Simulation summary

Within r²SCAN shifted to the HSE06 gap, FrAl$_{2}$F$_{7}$ [P2/m] is found to have a long-wavelength refractive index of 1.43, an ε$_{inf}$ of 2.03, an index of refraction at 589 nm of 1.43, a zero-frequency electronic birefringence Δn(0) of 0.021, a Δn at 589 nm of 0.022 and a V-number of 110.
Within r2SCAN, the 99Ru Mössbauer spectrum of RuCu$_{2}$Al$_{3}$ [P4/mmm] is found to have a Ru Mössbauer shift δ (w.r.t. Ru metal) of -0.41 mm/s, a quadrupole coupling eQV_zz at the Ru site of 0.36 mm/s, an electric field gradient V$_{zz}$ at Ru of 4.62 ×10²¹ V/m² and an asymmetry parameter of the electric field gradient at Ru of 0.00.